compound & case & method & result \\
\hline
product complex (PC) for the ligand exchange HfI4(g) + In(CH3)3(g) → Hf(CH3)I3(g) + In(CH3)2I(g) & singlet state & ωB97X-D3(BJ) & S_rel (298 K, 1 bar, separated reactants as zero) -167.0 J/(mol K); I···In separation in the additional bonding contact between the reactants 2.84 angstrom; Mayer bond order of the additional I–In bond between the two reactants 0.52; q_Hirshfeld (first reactant fragment) -0.02 e \\
the reactant complex of the gas-phase ligand exchange Rh(EtCp)(chd) + AlH3 → RhH(chd) + AlH2(EtCp) & singlet; chd: 1,3-cyclohexadiene & ωB97X-D3(BJ) & S_rel (298 K, 1 bar, separated reactants as zero) -156.5 J/(mol K); Rh···Al separation in the additional bonding contact between the reactants 2.82 angstrom; Mayer bond order of the additional Rh–Al bond between the two reactants 0.26; q_Hirshfeld (first reactant fragment) 0.34 e \\
the product complex of the gas-phase protolysis NbCp(CO)4 + HCOOH → Nb(HCOO)(CO)4 + CpH & singlet & ωB97X-D3(BJ) & S_rel (298 K, 1 bar, separated reactants as zero) -174.6 J/(mol K); q_Hirshfeld (first reactant fragment) 0.35 e \\
reactant complex of the gas-phase oxidative addition Ru(tmm)(CO)2 + PH3 → RuH(PH2)(tmm)(CO)2 & singlet; tmm: trimethylenemethane & ωB97X-D3(BJ) & S_rel (298 K, 1 bar, separated reactants as zero) -157.1 J/(mol K); q_Hirshfeld (first reactant fragment) -0.14 e \\